DFT results

With r2SCAN, we obtain for the (11-20) AsGa₂In₂N₃ surface [R3m] (8.9 Å thick film) an IP of 4.84 eV.
Calculations on Al₈HfMn₄Sc [P4/mmm] with PBEsol yield a transverse wave speed cT in a polycrystalline solid of 3.869 km/s and a Debye temperature (elastic) of 520.9 K.
With PBEsol, we obtain for the neutral V_Zn defect (site 2 of 2) in CuHf₅Zn₄ [P4/mmm] (40-atom supercell, referenced to the pure elements) a formation energy of 1.75 eV.
With WC, we obtain for the Pb_In defect in AgIn₃Rh₂Y₃ [P-62m] (16.7% Pb-doped) a density of electronic states g(E) within roughly 0.4 eV on either side of the Fermi level of 0.584 states/eV per atom.
Calculations on the (010) surface of Au2ZnAl2 [Pmmn] (8.7 Å film) with HISS+SOC yield a calculated band gap Eg of 0.00 eV.
With r2SCAN, we obtain for Li substituting for V (7-fold site) in V5S4 [I4/m] (1 in 15) (remark: doubtful: the average over energy may be far from the value at the Fermi level itself, and can even change the other way) a density of electronic states g(E) within roughly 0.4 eV on either side of the Fermi level of 0.556 states/eV per atom.
With r²SCAN+SOC, we obtain for the (100) GaPSbSr₂ surface [P2₁/m] (7.0 Å thick film) a density of electronic states g(E) within roughly 0.2 eV on either side of the Fermi level of 0.278 states/eV per atom.
With r²SCAN+D3(BJ)-ATM, we obtain for the F_O defect in CdNa₂O₄Ti [I-4] (1/16 substitution) a calculated max. energy gap near EF of 2.976 eV and a calculated energy gap between occupied and unoccupied states of 0.000 eV.
Calculations on Cd₂S₂Se₃TeZn₄ [Cm] with r²SCANh (remark: doubtful: it includes the strain energy of another functional's geometry) yield an energy of mixing ΔE_mix (reference states: CdZn₂STe₂ and CdZn₂SSe₂, both in space group P3m1) of 5.764 meV/atom.
With r2SCAN, we obtain for BaCoLa₂ [P-3m1] a C33 of 28.91 GPa, a C44 of 5.13 GPa, an isotropic Poisson ratio (VRH) of 0.351, a longitudinal sound speed in the polycrystalline material of 2.381 km/s, a transverse wave speed cT in a polycrystalline solid of 1.140 km/s and a Debye temperature (elastic) of 114.6 K.
Calculations on the Pt_Ir defect (4-fold site) in AgIr₃La₂Sb₄ [P-4m2] (1/12 substitution) with HSE12 yield a density of electronic states g(E) within roughly 0.4 eV on either side of the Fermi level of 0.306 states/eV per atom.
Calculations on the neutral Krᵢ defect in Ca₆InO₈ [Fm-3m] (30-atom supercell, referenced to the pure elements) with BEEF-vdW (remark: doubtful: it includes the strain energy of another functional's geometry) yield a formation energy of 2.37 eV.
Calculations on a neutral B interstitial in Y3GeTe2 [P-3m1] (24-atom cell, from the pure elements) with PET-OMAD-S (machine-learned potential) yield a formation energy of 2.76 eV.
With HSE06, we obtain for the Bi_Ge defect (4-fold site) in Ge₃MgRh₄Sr₂ [C222] (1/9 substitution) an energy of substitution of 0.33 eV.
With rev-vdW-DF2, we obtain for I₄N₄Th₃Zr [I4mm] a volumetric mass density of 7.446 g/cm³, a mean nearest-neighbor separation of 2.631 Å, a cell parameter a of 5.704 Å, a cell parameter along the c axis of 18.52 Å, a mean bond length at the Th site for 4-fold coordination of 2.342 Å and a mean bond length at the Zr site for 4-fold coordination of 2.158 Å.
With HSE06, we obtain for the (010) BaCu₂HfSe₄ surface [I222] (11.5 Å thick film) an IP of 6.22 eV.
With r2SCAN, we obtain for AuCaGaZn₂ [Fmm2] a Debye temperature (elastic) of 203.6 K.
With PBEsol, we obtain for the (110) Al₄CoCu₃ surface [P4/mmm] (6.2 Å thick film) a net magnetization of 0.00 Bohr magnetons per atom.
Calculations on MoNbSe₈TaW [Pm] with rev-vdW-DF2 yield a cell volume per atom of 21.1 Å^3/atom.
With rMS-RPBEl, we obtain for the (110) CGe₂ surface [I4₁/amd] (7.4 Å thick film) a workfunction of 4.97 eV.
Calculations on a neutral Ge-on-Zr antisite in Zr2TaGe2 [P4/mbm] (40-atom cell, from the pure elements) with PET-MAD-S 1.6 (machine-learned potential) yield a formation energy of 3.44 eV.
With r2SCAN, we obtain for Ge₃WZr₄ [I4/mcm] a density of electronic states g(E) within roughly 0.4 eV on either side of the Fermi level of 0.528 states/eV per atom, a Hill-averaged shear modulus GH of 78.68 GPa, an E_VRH of 201.5 GPa, a C11 of 288.1 GPa, a C12 of 112.4 GPa and a C13 of 71.44 GPa.
Calculations on the neutral V_S defect in CaMnOS [Cmc2₁] (32-site supercell) with HSE06 (remark: not the ground state) yield a calculated max. energy gap near EF of 1.861 eV, a calculated energy gap between occupied and unoccupied states of 1.861 eV, a M_tot per cell of 40 Bohr magnetons and a largest on-site spin moment of 4.211 Bohr magnetons.
With HISS+SOC, we obtain for a two-dimensional crystal of Ga₃SSeTe [Cm] (1L) a CBM effective mass of 0.24 m_0.
With HISS, we obtain for the (010) Ga₂InSb₃ surface [Cmc2₁] (11.4 Å thick film) an IP of 5.00 eV.
With HSE06, we obtain for the As_Sn defect in stannite Cu₂S₄SnZn (1/4 substitution) a calculated max. energy gap near EF of 0.441 eV and a calculated energy gap between occupied and unoccupied states of 0.000 eV.
Calculations on MoSb₃W [Cm] with PET-MAD-S 1.6 (machine-learned potential) yield a bulk modulus B of 96 GPa.
Calculations on CrCs₄S₄ [I-42m] with vdW-DF2 (remark: doubtful: it includes the strain energy of another functional's geometry) yield an E_form of -1.26 eV per atom.
With PBEsol, we obtain for the (101) Si₃VW₄ surface [I4/mcm] (4.3 Å thick film) a workfunction of 4.57 eV.
In experiments on Al2CaO4 (P21/c), the formation enthalpy is -560 kcal/mol (298 K). With WC, we obtain for Al₂CaO₄ [P2₁/m] (remark: doubtful: it includes the strain energy of another functional's geometry) an E_form of -3.11 eV per atom.
Calculations on a neutral Mn vacancy (next to 12 Mn) in Mn7Fe [Fm-3m] (32-atom cell) with PBEsol yield a density of electronic states g(E) within roughly 0.4 eV on either side of the Fermi level of 1.405 states/eV per atom and a spin polarization near the Fermi level of -5.73 %.
With SOGGA, we obtain for the (110) IrRh₃ surface [Pmmm] (4.4 Å thick film) (remark: doubtful) a density of electronic states g(E) within roughly 0.2 eV on either side of the Fermi level of 1.654 states/eV per atom.